Calculated properties

At the r²SCAN level, the Sr-Ag-Au-Zn compound Sr2AgAu3Zn4 (space group No. 115) shows a states at the Fermi level per eV per atom of its element (Sr 4d) of 0.57, a states at the Fermi level per eV per atom of its element (Ag 4d) of 0.036, a states at the Fermi level per eV per atom of its element (Au 5d) of 0.056 and a states at the Fermi level per eV per atom of its element (Zn 3d) of 0.005.
According to r²SCAN, CaSn(OH)2Br2 (space group No. 156) has an electron density of states mass of 0.47 m_e, an effective density of conduction states at 300 K of 8.1e+18 per cm³, a distance to the next conduction band of 2.16 eV, a hole mass of 1.8 m_e, a hole density of states mass of 4.0 m_e and an effective density of valence states at 300 K of 2e+20 per cm³.
At the r²SCAN level, the Ba-Ca-Al compound BaCa2Al (space group No. 99) shows a width of hyperbolic range of 0.00 eV and a mean interband ε2 from 800 to 2500 nm of 41.
At the r2SCAN+rVV10 level, PuICl (space group No. 156) shows an absorption of a small sphere in water (400 to 700 nm) of 8.1 μm²/μm³ and an absorption of a small sphere in water (700 to 1350 nm) of 15 μm²/μm³.